Within rev-vdW-DF2, zinc-blende HfC (+2.4% uniaxial strain along [111], other dimensions held) is found to have a minimum optical phonon frequency ω_min at the Γ point (imaginary modes negative) of 531.4 cm^-1.